Computed values

magnesium-doped HfO₂ in the polar Pca2_1 phase, Mg on 3.12% of cation sites with compensating V_O on 1.56% of O sites, (111)-oriented film at +2% epitaxial strain, biaxial, one Hf₃₁MgO₆₃ special quasirandom structure, uniform switching in which polar layers become spacers and vice versa
functional: GGA-PBEsol
remark: not checked against measurements
energy of the switched state relative to the initial state, with the dopant sites unchanged: 12.2 meV per formula unit
c-axis spontaneous polarization, half the polarization change on switching: 46.2 μC/cm²

polar orthorhombic (Pca21) Hf0.5Zr0.5O2 with In on 6.25% of the cation sites and Ta on 6.25% of the cation sites, stress-free, one quasi-random Hf14Zr14In2Ta2O64 cell, uniform polarization reversal with the polar and spacer layers swapping roles
functional: DFT-LDA
remark: not checked against measurements
energy of the switched state relative to the initial state, with the dopant sites unchanged: 0.5 meV per formula unit
c-axis spontaneous polarization, half the polarization change on switching: 56.5 μC/cm²

polar orthorhombic ZrO₂ (space group 29) with a cation-site Ce fraction of 6.25%, Zr₃₀Ce₂O₆₄ SQS (one configuration), (111) film strained biaxially by +3%, collective polarization reversal, o-t-o path
functional: DFT-LDA
remark: not checked against measurements; the tetragonal structure is distorted
energy of the switched state relative to the initial state, with the dopant sites unchanged: -6.4 meV per formula unit
c-axis spontaneous polarization, half the polarization change on switching: 42.6 μC/cm²

gadolinium-doped Hf₀.₅Zr₀.₅O₂ in the polar Pca2_1 phase, Gd on 6.25% of cation sites with compensating V_O on 1.56% of O sites, (111)-oriented film at +2% epitaxial strain, biaxial, one Hf₁₅Zr₁₅Gd₂O₆₃ special quasirandom structure, uniform switching in which polar layers become spacers and vice versa
functional: GGA-PBEsol
remark: not checked against measurements
energy of the switched state relative to the initial state, with the dopant sites unchanged: 10.6 meV per formula unit
c-axis spontaneous polarization, half the polarization change on switching: 42.7 μC/cm²

orthorhombic Pca2_1 Hf₀.₅Zr₀.₅O₂ doped with Si on 3.12% of the cation sites, with uncompensated vacancies on 1.56% of the O sites, fully relaxed at zero stress, one Zr₁₆Hf₁₅SiO₆₃ special quasirandom structure, uniform switching path that exchanges the polar and spacer layers
functional: DFT-LDA
remark: not checked against measurements
energy of the switched state relative to the initial state, with the dopant sites unchanged: 8.0 meV per formula unit
c-axis spontaneous polarization, half the polarization change on switching: 53.6 μC/cm²

polar orthorhombic (Pca21) HfO2 with Zr on 25% of the cation sites, with the dopants filling adjacent cation planes in turn, normal to the polar phase's a axis, stress-free, Hf24Zr8O64 cell, uniform polarization reversal with the polar and spacer layers swapping roles
functional: r²SCAN
remark: not checked against measurements
energy of the switched state relative to the initial state, with the dopant sites unchanged: 0.0 meV per formula unit
c-axis spontaneous polarization, half the polarization change on switching: 52.2 μC/cm²

polar orthorhombic HfO₂ (space group Pca2_1) with 6.25% of the cations replaced by Ca and 6.25% by Mo, fully relaxed at zero stress, one Hf₂₈Ca₂Mo₂O₆₄ special quasirandom structure, uniform switching path that exchanges the polar and spacer layers
functional: GGA-PBEsol
remark: not checked against measurements
energy of the switched state relative to the initial state, with the dopant sites unchanged: -3.7 meV per formula unit
c-axis spontaneous polarization, half the polarization change on switching: 53.9 μC/cm²

polar orthorhombic HfO₂ (space group 29) with a cation-site Ce fraction of 6.25%, (111)-oriented film at +1% epitaxial strain, biaxial, one Hf₃₀Ce₂O₆₄ special quasirandom structure, uniform switching in which polar layers become spacers and vice versa
functional: r²SCAN
remark: not checked against measurements
energy of the switched state relative to the initial state, with the dopant sites unchanged: 0.0 meV per formula unit
c-axis spontaneous polarization, half the polarization change on switching: 47.2 μC/cm²

polar orthorhombic (Pca21) Hf0.5Zr0.5O2 with Sc on 6.25% of the cation sites and compensating vacancies on 1.56% of the O sites, (111) film at -3% biaxial strain, one quasi-random Hf15Zr15Sc2O63 cell, uniform polarization reversal with oxygen crossing the cation planes, through Pbcm
functional: GGA-PBEsol
remark: not checked against measurements
energy of the switched state relative to the initial state, with the dopant sites unchanged: 9.9 meV per formula unit
c-axis spontaneous polarization, half the polarization change on switching: 70.6 μC/cm²

polar orthorhombic Hf₀.₂₅Zr₀.₇₅O₂ (space group 29) with a cation-site Ce fraction of 3.12%, fully relaxed at zero stress, one Zr₂₄Hf₇CeO₆₄ special quasirandom structure, uniform switching path that exchanges the polar and spacer layers
functional: DFT-LDA
remark: not checked against measurements
energy of the switched state relative to the initial state, with the dopant sites unchanged: -1.0 meV per formula unit
c-axis spontaneous polarization, half the polarization change on switching: 55.1 μC/cm²

antimony-doped HfO₂ in the polar Pca2_1 phase, Sb on 18.8% of cation sites with compensating V_O on 4.69% of O sites, fully relaxed at zero stress, one Hf₂₆Sb₆O₆₁ special quasirandom structure, uniform switching path that exchanges the polar and spacer layers
functional: DFT-LDA
remark: not checked against measurements
energy of the switched state relative to the initial state, with the dopant sites unchanged: 41.8 meV per formula unit
c-axis spontaneous polarization, half the polarization change on switching: 37.4 μC/cm²

HfO₂ in the polar orthorhombic phase (space group Pca2_1, No. 29) with uncompensated V_O on 1.56% of O sites, (111) film at +2% biaxial strain, Hf32O63 cell, uniform polarization reversal with the polar and spacer layers swapping roles
functional: r²SCAN
remark: not checked against measurements
energy of the switched state relative to the initial state, with the dopant sites unchanged: 9.0 meV per formula unit
c-axis spontaneous polarization, half the polarization change on switching: 46.8 μC/cm²

magnesium-doped HfO₂ in the polar Pca2_1 phase, Mg on 6.25% of cation sites with compensating V_O on 3.12% of O sites, fully relaxed at zero stress, one Hf₃₀Mg₂O₆₂ special quasirandom structure, uniform switching path that exchanges the polar and spacer layers
functional: r²SCAN
remark: not checked against measurements
energy of the switched state relative to the initial state, with the dopant sites unchanged: 35.1 meV per formula unit
c-axis spontaneous polarization, half the polarization change on switching: 44.9 μC/cm²

polar orthorhombic HfO₂ (space group 29) with a cation-site Ce fraction of 12.5%, fully relaxed at zero stress, one Hf₂₈Ce₄O₆₄ special quasirandom structure, uniform switching path that exchanges the polar and spacer layers
functional: r²SCAN+rVV10
remark: not checked against measurements
energy of the switched state relative to the initial state, with the dopant sites unchanged: 6.3 meV per formula unit
c-axis spontaneous polarization, half the polarization change on switching: 48.8 μC/cm²

polar orthorhombic (Pca21) HfO2 with Si on 6.25% of the cation sites, (001) film at -1% biaxial strain, one quasi-random Hf30Si2O64 cell, uniform polarization reversal with the polar and spacer layers swapping roles
functional: r²SCAN
remark: not checked against measurements
energy of the switched state relative to the initial state, with the dopant sites unchanged: -0.6 meV per formula unit
c-axis spontaneous polarization, half the polarization change on switching: 42.3 μC/cm²

polar orthorhombic (Pca21) HfO2 with Gd on 3.12% of the cation sites, Sc on 3.12% of the cation sites and compensating vacancies on 1.56% of the O sites, stress-free, one quasi-random Hf30GdScO63 cell, uniform polarization reversal with the polar and spacer layers swapping roles
functional: GGA-PBEsol
remark: not checked against measurements
energy of the switched state relative to the initial state, with the dopant sites unchanged: 18.8 meV per formula unit
c-axis spontaneous polarization, half the polarization change on switching: 50.9 μC/cm²

orthorhombic Pca2_1 Hf₀.₅Zr₀.₅O₂ with La and Sc on 3.12% and 3.12% of the cation sites and compensating V_O on 1.56% of the O sites, fully relaxed at zero stress, one Hf₁₅Zr₁₅LaScO₆₃ special quasirandom structure, uniform switching path that exchanges the polar and spacer layers
functional: GGA-PBEsol
remark: not checked against measurements
energy of the switched state relative to the initial state, with the dopant sites unchanged: 15.4 meV per formula unit
c-axis spontaneous polarization, half the polarization change on switching: 48.9 μC/cm²

polar orthorhombic (Pca21) HfO2 with Cd on 3.12% of the cation sites and compensating vacancies on 1.56% of the O sites, stress-free, one quasi-random Hf31CdO63 cell, uniform polarization reversal with the polar and spacer layers swapping roles
functional: r²SCAN+rVV10
remark: not checked against measurements
energy of the switched state relative to the initial state, with the dopant sites unchanged: 15.3 meV per formula unit
c-axis spontaneous polarization, half the polarization change on switching: 51.1 μC/cm²

polar orthorhombic (Pca21) Hf₀.₅Zr₀.₅O₂ with Nb on 12.5% of the cation sites and N on 6.25% of the anion sites, fully relaxed at zero stress, one Hf₁₄Zr₁₄Nb₄O₆₀N₄ special quasirandom structure, uniform switching path that exchanges the polar and spacer layers
functional: r²SCAN+rVV10
remark: not checked against measurements
energy of the switched state relative to the initial state, with the dopant sites unchanged: 29.6 meV per formula unit
c-axis spontaneous polarization, half the polarization change on switching: 56.5 μC/cm²

antimony-doped ZrO₂ in the polar Pca2_1 phase, Sb on 6.25% of cation sites with compensating V_O on 1.56% of O sites, unstressed, one Zr₃₀Sb₂O₆₃ SQS, uniform polarization inversion, polar → tetragonal → reversed polar
functional: DFT-LDA
remark: not checked against measurements
energy of the switched state relative to the initial state, with the dopant sites unchanged: 33.7 meV per formula unit
c-axis spontaneous polarization, half the polarization change on switching: 48.3 μC/cm²

polar orthorhombic (Pca21) ZrO2 with In on 3.12% of the cation sites and Nb on 3.12% of the cation sites, stress-free, one quasi-random Zr30InNbO64 cell, uniform polarization reversal with the polar and spacer layers swapping roles
functional: GGA-PBEsol
remark: not checked against measurements
energy of the switched state relative to the initial state, with the dopant sites unchanged: -0.3 meV per formula unit
c-axis spontaneous polarization, half the polarization change on switching: 54.2 μC/cm²

HfO₂ (polar orthorhombic, Pca2_1) with Sc on 6.25% of cation sites and O-site vacancies of which 1.56% of O sites are compensating and 3.12% uncompensated, fully relaxed at zero stress, one Hf₃₀Sc₂O₆₁ special quasirandom structure, uniform switching path that exchanges the polar and spacer layers
functional: r²SCAN+rVV10
remark: not checked against measurements; a structure wasn't relaxed in its final electronic state
energy of the switched state relative to the initial state, with the dopant sites unchanged: 22.0 meV per formula unit

ZrO₂ in the polar orthorhombic phase (space group Pca2_1, No. 29) with uncompensated V_O on 4.69% of O sites, Zr₃₂O₆₁ simulation cell under stress-free conditions, homogeneous 180° switching with the roles of the ferroelectric and spacer layers reversed
functional: GGA-PBEsol
remark: not checked against measurements; an electronic state is unsure
energy of the switched state relative to the initial state, with the dopant sites unchanged: 21.4 meV per formula unit

Pca2_1 ZrO₂:Si (6.25% of cation sites) with the dopants placed in successive adjacent cation planes perpendicular to the polar phase's c axis, Zr₃₀Si₂O₆₄ simulation cell under stress-free conditions, homogeneous 180° switching with the roles of the ferroelectric and spacer layers reversed
functional: GGA-PBEsol
remark: not checked against measurements
energy of the switched state relative to the initial state, with the dopant sites unchanged: -27.9 meV per formula unit
c-axis spontaneous polarization, half the polarization change on switching: 42.4 μC/cm²

polar orthorhombic (Pca21) ZrO2 with Lu on 6.25% of the cation sites and Ta on 6.25% of the cation sites, stress-free, one quasi-random Zr28Lu2Ta2O64 cell, uniform polarization reversal through the tetragonal structure
functional: r²SCAN
remark: not checked against measurements
energy of the switched state relative to the initial state, with the dopant sites unchanged: -2.7 meV per formula unit
c-axis spontaneous polarization, half the polarization change on switching: 51.4 μC/cm²

magnesium-doped ZrO₂ in the polar Pca2_1 phase, Mg on 3.12% of cation sites with compensating V_O on 1.56% of O sites, (001)-oriented film at +3% epitaxial strain, biaxial, one Zr₃₁MgO₆₃ special quasirandom structure, uniform switching in which polar layers become spacers and vice versa
functional: DFT-LDA
remark: not checked against measurements
energy of the switched state relative to the initial state, with the dopant sites unchanged: 11.8 meV per formula unit
c-axis spontaneous polarization, half the polarization change on switching: 42.3 μC/cm²

polar orthorhombic (Pca21) Hf0.5Zr0.5O2 with In on 3.12% of the cation sites and Ta on 3.12% of the cation sites, stress-free, one quasi-random Hf15Zr15InTaO64 cell, uniform polarization reversal with the polar and spacer layers swapping roles
functional: r²SCAN+rVV10
remark: not checked against measurements
energy of the switched state relative to the initial state, with the dopant sites unchanged: -0.5 meV per formula unit
c-axis spontaneous polarization, half the polarization change on switching: 53.6 μC/cm²

polar orthorhombic ZrO₂ (space group Pca2_1) with 12.5% of the cations replaced by Y and 6.25% by Mo, unstressed, one Zr₂₆Y₄Mo₂O₆₄ SQS, uniform polarization inversion, polar → tetragonal → reversed polar
functional: DFT-LDA
remark: not checked against measurements
energy of the switched state relative to the initial state, with the dopant sites unchanged: 0.6 meV per formula unit
c-axis spontaneous polarization, half the polarization change on switching: 51.8 μC/cm²

orthorhombic Pca2_1 HfO₂ with Y and Ti on 6.25% and 3.12% of the cation sites and compensating V_O on 1.56% of the O sites, fully relaxed at zero stress, one Hf₂₉Y₂TiO₆₃ special quasirandom structure, uniform switching path that exchanges the polar and spacer layers
functional: r²SCAN+rVV10
remark: not checked against measurements
energy of the switched state relative to the initial state, with the dopant sites unchanged: 7.0 meV per formula unit
c-axis spontaneous polarization, half the polarization change on switching: 49.7 μC/cm²

polar orthorhombic ZrO₂ (space group Pca2_1) with 6.25% of the cations replaced by Gd and 6.25% by Ta, unstressed, one Zr₂₈Gd₂Ta₂O₆₄ SQS, uniform polarization inversion, polar → tetragonal → reversed polar
functional: r²SCAN
remark: not checked against measurements
energy of the switched state relative to the initial state, with the dopant sites unchanged: -4.3 meV per formula unit
c-axis spontaneous polarization, half the polarization change on switching: 50.6 μC/cm²

orthorhombic Pca2_1 HfO₂ doped with Si on 6.25% of the cation sites, with uncompensated vacancies on 1.56% of the O sites, fully relaxed at zero stress, one Hf₃₀Si₂O₆₃ special quasirandom structure, uniform switching path that exchanges the polar and spacer layers
functional: r²SCAN+rVV10
remark: not checked against measurements
energy of the switched state relative to the initial state, with the dopant sites unchanged: 26.0 meV per formula unit
c-axis spontaneous polarization, half the polarization change on switching: 41.7 μC/cm²

polar orthorhombic HfO₂ (space group 29) with a cation-site Ce fraction of 9.38%, fully relaxed at zero stress, one Hf₂₉Ce₃O₆₄ special quasirandom structure, uniform switching path that exchanges the polar and spacer layers
functional: r²SCAN+rVV10
remark: not checked against measurements
energy of the switched state relative to the initial state, with the dopant sites unchanged: -0.1 meV per formula unit
c-axis spontaneous polarization, half the polarization change on switching: 50.0 μC/cm²